Computed values

According to revPBE, rock-salt HfN (space group Fm-3m) has an electronic DOS in a window of about ±0.2 eV centered on the Fermi energy of 0.300 states/eV per atom and a mean carrier speed at the Fermi energy of 10.97 10⁵ m/s.
At the WC level, Ta<sub>2</sub>MoLi (space group Fm-3m) shows a calculated E<sub>g</sub> of 0.00 eV.
At the MACE-MPA-0 (machine-learned potential) level, hexagonal FeRbCl3 (space group P63/mmc, #194) (under biaxial strain of +2% in the (0001) plane, other dimensions fixed) shows an energy relative to the unstrained structure of 2.068 meV atom⁻¹ and an average in-plane normal stress (+ tensile, − compressive) of 0.555 GPa.
According to DFT-PBEsol, CaSc<sub>2</sub>Sn<sub>2</sub> (space group P4mm) (external pressure of 8 GPa) has a mean atomic volume of 27.5 A^3/atom.